{"formula": "MgZnGa4O8", "sg": "F-43m", "xc": "HSE06", "remark": "doubtful: it includes the strain energy of another functional's geometry", "energy of mixing from ZnGa2O4 and MgGa2O4 in the Fd-3m structure [meV/atom]": -1.153}